DFT results

transition-state theory on rev-vdW-DF2//r²SCAN+rVV10 (no better than guessing on published processes) run on bare Si(100), with buckled dimers (p(2×2)) versus amorphous Si2N2O with 1.7 NH2, 3.4 OH and 3.4 NH per nm², initial uptake of SiH4 with no inhibitor, 10 Pa precursor partial pressure (remark: this method missed its lab check on sticking probabilities; first steps on ideal surfaces, not a film's selectivity; one patch of a glass that a learned potential made; the limits are for a further step that takes 1 s or no time; the slab has a lower form; this approach missed its lab check on selectivity) finished: lower bound of the common logarithm of the bare Si to Si₂N₂O uptake-rate ratio at T = 600 °C = 4.9, upper bound of log₁₀ of the uptake rate on bare silicon relative to Si₂N₂O at 600 °C = 6.4